Calculated properties

Calculations on the (001) surface of Mg2Zr2Zn (space group I4/mmm) (10.3 Å film) with r2SCAN yield a density of states within about 0.2 eV of the Fermi level of 0.673 states/eV per atom.
With vdW-DF2, we obtain for a (0001)-oriented Cu2HfP2 surface (space group P-3m1) (12.1 Å thick layer) a density of states within about 0.2 eV of the Fermi level of 0.151 states/eV per atom.
With PBEsol, we obtain for NiAl2 (space group C2/m) a density of states within about 0.2 eV of the Fermi level of 0.418 states/eV per atom.
With vdW-DF3-opt1, we obtain for TaWMo2P4 (space group P3m1) a density of states within about 0.2 eV of the Fermi level of 0.418 states/eV per atom.
With PBEsol, we obtain for Ba2PdGe (space group R3m) a density of states within about 0.2 eV of the Fermi level of 0.600 states/eV per atom and a mean Fermi velocity of 3.297 10⁵ m/s.
With r2SCAN, we obtain for a (101)-oriented ZrCo2Ni4 surface (space group I4/mmm) (7.3 Å thick layer) a density of states within about 0.2 eV of the Fermi level of 0.988 states/eV per atom, a spin polarisation near the Fermi level of -55.95 % and a largest spin moment on one atom of 1.954 μB.
With MS-PBEl, we obtain for a (010)-oriented AlCu surface (space group P21/m) (6.0 Å thick layer) a density of states within about 0.2 eV of the Fermi level of 0.436 states/eV per atom.
Calculations on a (110)-oriented HfTiMoCo surface (space group F-43m) (4.4 Å thick layer) with HSE06 yield a density of states within about 0.2 eV of the Fermi level of 0.975 states/eV per atom.
With PBEsol, we obtain for the (100) surface of ZrTiAs2Te2 (space group Imm2) (5.4 Å film) a density of states within about 0.2 eV of the Fermi level of 0.622 states/eV per atom.
With TM, we obtain for a (100)-oriented Hf2RuSi2 surface (space group P4/mbm) (15.6 Å thick layer) a density of states within about 0.2 eV of the Fermi level of 0.523 states/eV per atom.
Calculations on a (110)-oriented TaRuCoZn surface (space group F-43m) (12.7 Å thick layer) with HSE06 yield a density of states within about 0.2 eV of the Fermi level of 0.354 states/eV per atom.
Calculations on a (001)-oriented UWC2 surface (space group Pnma) (11.0 Å thick layer) with SG4 yield a density of states within about 0.2 eV of the Fermi level of 1.180 states/eV per atom.